Simulation summary

LaZrCo2Si2 (P-3m1, trigonal), -1% biaxial strain in the (0001) plane | HSE12s+SOC | DOS near EF (about ±0.2 eV): 0.425 states/eV per atom | strain energy per atom: 2.463 meV/atom | mean in-plane stress σ∥ (positive = tensile): -2.227 GPa